{"compound": "bare Rh(111)", "system": "ordered monolayer of the phosphonic acid C10H6F17O3P (R-PO(OH)2 → RPO3H* + ½ H2, R = 1H,1H,2H,2H-perfluorodecyl), 3.22 molecules per nm², 2 per cell", "method": "rev-vdW-DF2", "remark": "this kind of calculation missed its lab check; such tilts were far too large", "average cant angle of the tails, measured from the surface normal [deg]": 39}